monoclinic HfO2(-111) chlorinated to 2.3 Cl/nm² at terminal sites and 6.9 Cl/nm² at bridging sites, MoF6 adsorbed, 1.31 nm² supercell | transition-state theory on optB88-vdW//r2SCAN+rVV10 (remark: not checked against measurements; includes the strain of a crowded layer) | log10[k_des,mol (s⁻¹)] at 150 °C 12.0 | log10[k_des,mol (s⁻¹)] at 250 °C 12.7 | log10[k_des,mol (s⁻¹)] at 350 °C 13.1
pristine TiN(100), H2 adsorbed on a full inhibitor layer of 1,3-dimethylimidazol-2-ylidene (bound by IMe → C5H7N2* + ½ H2; 3.4 per nm²), 1.78 nm² supercell | transition-state theory on optB88-vdW//r2SCAN+rVV10 (remark: r2SCAN+rVV10 missed its lab check on layers' densities and losses) | log10[k_des,mol (s⁻¹)] at 150 °C 12.7 | log10[k_des,mol (s⁻¹)] at 250 °C 12.8 | log10[k_des,mol (s⁻¹)] at 350 °C 12.8 | log10[k_des,mol (s⁻¹)] at 450 °C 12.8
bare Cu(111), bis(ethylcyclopentadienyl)ruthenium adsorbed on a full inhibitor layer of p-toluidine (bound by toluidine → C7H8N* + ½ H2; 4.0 per nm²), 1.48 nm² cell | transition-state theory on r2SCAN+rVV10 (remark: not checked against measurements; with estimated vibrations) | log10[k_des,mol (s⁻¹)] at 150 °C 12.0
α-cristobalite SiO2(101) with 4.9 Si-H per nm², methoxo(methyl)bis(methylcyclopentadienyl)hafnium adsorbed, 1.63 nm² cell | transition-state theory on optB88-vdW//r2SCAN+rVV10 (remark: not checked against measurements) | log10[k_des,mol (s⁻¹)] at 150 °C 9.5 | log10[k_des,mol (s⁻¹)] at 250 °C 11.1 | log10[k_des,mol (s⁻¹)] at 350 °C 12.3 | log10[k_des,mol (s⁻¹)] at 450 °C 13.0
clean W(110) surface, HfI4 adsorbed on a full inhibitor layer of butanethiol (bound by BuSH → C4H9S* + ½ H2; 6.1 per nm²), less one molecule per cell,, 1.48 nm² supercell | transition-state theory on optB88-vdW//r2SCAN+rVV10 (remark: not checked against measurements; the reference layer relaxed to a lower form; with estimated vibrations) | log10[k_des,mol (s⁻¹)] at 150 °C 10.5 | log10[k_des,mol (s⁻¹)] at 250 °C 11.9 | log10[k_des,mol (s⁻¹)] at 350 °C 12.8
NH2/H-terminated Si(100)-(2×1) (one of each per dimer, all NH2 on the same side of the dimer row), methoxo(methyl)bis(methylcyclopentadienyl)hafnium adsorbed, 1.18 nm² supercell | transition-state theory on rev-vdW-DF2//r2SCAN+rVV10 (remark: not checked against measurements; crowded by its periodic images) | log10[k_des,mol (s⁻¹)] at 150 °C 11.7
amorphous Al2O3 with 7.2 OH per nm², HfCl4 adsorbed on a full inhibitor layer of bis(dimethylamino)dimethylsilane (bound by SiMe2(NMe2)2 + H* → SiC4H12N* + C2H7N; 1.8 per nm²), 1.11 nm² cell | transition-state theory on optB88-vdW//r2SCAN+rVV10 (remark: not checked against measurements; one patch of a glass that a learned potential made; the slab has a lower form; with estimated vibrations) | log10[k_des,mol (s⁻¹)] at 150 °C 2.9 | log10[k_des,mol (s⁻¹)] at 250 °C 5.6 | log10[k_des,mol (s⁻¹)] at 350 °C 7.4
clean Ru(0001) surface, tetrakis(dimethylamido)hafnium adsorbed on a full inhibitor layer of 1-hexene (bound by BuCHCH2 → C6H11* + ½ H2; 4.4 per nm²), 1.57 nm² supercell | transition-state theory on r2SCAN+rVV10 (remark: not checked against measurements; with estimated vibrations) | log10[k_des,mol (s⁻¹)] at 150 °C 11.7
Si-OH/Ge-H-terminated Si0.5Ge0.5(100), every dimer having OH on its Si and H on its Ge, on alternate sides of the row, tetrakis(dimethylamido)hafnium adsorbed, 1.22 nm² supercell | transition-state theory on ωB97M-V//r2SCAN+rVV10 (remark: not checked against measurements; one random arrangement of the alloy) | log10[k_des,mol (s⁻¹)] at 150 °C 10.7
amorphous TiO2, 4.1 OH per nm², after the RuCp2 reaction O-H* + RuCp2 → O-Ru(C5H5)* + CpH, H2 adsorbed, 1.46 nm² supercell | transition-state theory on rev-vdW-DF2//r2SCAN+rVV10 (remark: not checked against measurements; includes a rearrangement of the surface; one patch of a glass that a learned potential made) | log10[k_des,mol (s⁻¹)] at 150 °C 12.6
β-Si3N4(0001) with 6.0 OH and 6.0 NH per nm², carrying the product of Ru(chd)(CO)3 → Ru(chd)(CO)2* + CO, H2 adsorbed, 1.50 nm² supercell | transition-state theory on rev-vdW-DF2//r2SCAN+rVV10 (remark: not checked against measurements; the reference surface relaxed to a lower form; the slab has a lower form) | log10[k_des,mol (s⁻¹)] at 350 °C 13.1 | log10[k_des,mol (s⁻¹)] at 450 °C 13.0
clean Mo(110) surface, Si(NCO)4 adsorbed on a full inhibitor layer of butanethiol (bound by BuSH → C4H9S* + ½ H2; 5.9 per nm²), 1.54 nm² supercell | transition-state theory on optB88-vdW//r2SCAN+rVV10 (remark: not checked against measurements; its electronic state is in doubt; with estimated vibrations) | log10[k_des,mol (s⁻¹)] at 150 °C 11.8 | log10[k_des,mol (s⁻¹)] at 250 °C 13.0
bare Pt(111), H2O adsorbed on a full inhibitor layer of butylphosphonic acid (bound by BuPO3H2 → PC4H10O3* + ½ H2; 4.8 per nm²), 1.67 nm² cell | transition-state theory on optB88-vdW//r2SCAN+rVV10 (remark: r2SCAN+rVV10 missed its lab check on layers' densities and losses) | log10[k_des,mol (s⁻¹)] at 150 °C 12.5
wurtzite-structure (B4) CoO(0001) with 5.7 bridging OH per nm², standing in for the native oxide of cobalt, tetrakis(dimethylamido)hafnium adsorbed on a full inhibitor layer of ethanol (bound by EtOH + OH* → C2H5O* + H2O; 5.7 per nm²), 1.40 nm² supercell | transition-state theory on optB88-vdW//r2SCAN+rVV10 (remark: not checked against measurements; this method nearly closes the oxide's gap; with estimated vibrations) | log10[k_des,mol (s⁻¹)] at 150 °C 9.9 | log10[k_des,mol (s⁻¹)] at 250 °C 11.7 | log10[k_des,mol (s⁻¹)] at 350 °C 12.9
amorphous MoO3 with 4.1 OH/nm² (model of the native oxide on Mo), MoO2Cl2 adsorbed on a full inhibitor layer of acetic acid (bound by AcOH + OH* → C2H3O2* + H2O; 4.1 per nm²), less one molecule per cell,, 1.46 nm² supercell | transition-state theory on optB88-vdW//r2SCAN+rVV10 (remark: not checked against measurements; a structure isn't fully relaxed; one patch of a glass that a learned potential made; the reference layer relaxed to a lower form; with estimated vibrations) | log10[k_des,mol (s⁻¹)] at 250 °C 11.8
amorphous WO3 with 4.1 OH per nm² (a model of tungsten's native oxide), carrying the product of O-H* + MoCp2H2 → O-MoH2(C5H5)* + CpH, H2 adsorbed, 1.46 nm² cell | transition-state theory on optB88-vdW//r2SCAN+rVV10 (remark: not checked against measurements; one patch of a glass that a learned potential made) | log10[k_des,mol (s⁻¹)] at 450 °C 13.2